Computed values

HSE run on LuVN2 (P63/mmc), on the lattice of LuNbN2 finished: calculated VBM–CBM gap = 0.33 eV
SevenNet-0 (machine-learned potential) run on Ag1 Eu1 Pd2 Pt2 (Imm2) finished: ΔEf = -0.48 eV atom⁻¹
GGA-PBEsol run on Al2 Mn7 (P-3m1) (remark: doubtful) finished: B0 = 182 GPa
r2SCAN+rVV10 run on Si2S (Cmcm), at 2 GPa (remark: without LO-TO splitting) finished: top zone-centre optical mode = 573 1/cm
MS0 run on Ca1 Pt2 Y1 (P4/mmm), +0.75% uniaxial strain along [001] finished: density of states within about 0.2 eV of the Fermi energy = 0.423 states/eV per atom, energy difference ΔE with respect to the unstrained lattice = 0.407 meV per atom, σ_uniaxial (tensile > 0) = 0.624 GPa
BEEF-vdW run on Au4 Ta1 (C2/m) finished: density of states within about 0.4 eV of the Fermi energy = 0.706 states/eV per atom
MACE-MPA-0 (machine-learned potential) run on Ti3Pb (P63/mmc) (remark: without LO-TO splitting) finished: top zone-centre optical mode = 178 1/cm
GGA-PBEsol run on Ge1 O1 Ru2 (R3m) finished: ΔEf = -0.15 eV atom⁻¹
GGA-PBEsol run on Mo1 N3 Sc1 (Ama2) finished: effective mass of electrons = 1.00 m₀
DFT-LDA run on scrutinyite (PbO₂) (remark: doubtful: it relaxed to a cell whose proportions differ from the given one's by over 8%) finished: ΔEf = -1.08 eV atom⁻¹; vs expt.: formation enthalpy = -265.8 kJ/mol (α, 298 K)
r²SCAN run on In3 P2 (P-3m1) finished: lowest q = 0 optical phonon frequency ν_opt (minus sign if imaginary) = 56.13 1/cm
r2SCAN+rVV10 run on L12 Fe3Al (Pm-3m) finished: average volume per atom = 12.0 Å^3/atom
r²SCAN run on Ca6 O2 Se3 (C2/m), +1% biaxial strain in the (001) plane (remark: without LO-TO splitting) finished: top zone-centre optical mode = 304 1/cm
HISS+SOC run on Au2 Ge1 Te4 Zn1 (I-4), on the lattice of Ag2ZnGeTe4 (remark: doubtful: the gap is so narrow that the bands may be crossed or inverted) finished: calculated lowest direct band-gap energy E_dir = 0.023 eV
MN12-SX run on Co1 Mo1 Pt1 Ta1 (Pmmm) finished: calculated VBM–CBM gap = 0.00 eV
GGA-PBEsol run on La2 Na1 O6 Ta1 (R3) finished: average volume per atom = 14.0 Å^3/atom
PBEsol on HSE06 bands + spin-orbit coupling run on Al1 Te1 (R-3m) finished: hole mobility perpendicular to the c axis at room temperature = 91.22 cm²/(V s), μh,c (300 K) = 414.4 cm²/(V s), μh (strain-plane average, 300 K) = 91.22 cm²/(V s), 300 K hole mobility in the direction normal to the strained plane = 414.4 cm²/(V s)
r²SCAN run on NbIrSn (F-43m) finished: ΔEf = -0.67 eV atom⁻¹
HSE12+SOC run on Ag1 Ca1 Ga2 Si1 (Imm2) finished: density of states within about 0.2 eV of the Fermi energy = 0.165 states/eV per atom
GGA-PBEsol run on φ-AgIn₂, at 1 GPa (remark: without LO-TO splitting) finished: top zone-centre optical mode = 179 1/cm
PET-OMat-S (machine-learned potential) run on Cs1 F5 K2 Rb2 (C2/m), -3% uniaxial strain along [001] finished: energy difference ΔE with respect to the unstrained lattice = 1.910 meV per atom, σ_uniaxial (tensile > 0) = -0.837 GPa
r²SCAN run on CdCuSi (F-43m) finished: average volume per atom = 17.6 Å^3/atom
MACE-MPA-0 (machine-learned potential) run on Cu1 In1 Se4 Si1 (I-4) finished: ΔEf = -0.45 eV atom⁻¹
r²SCAN run on MgZnSi2O6 (I222) finished: average volume per atom = 14.0 Å^3/atom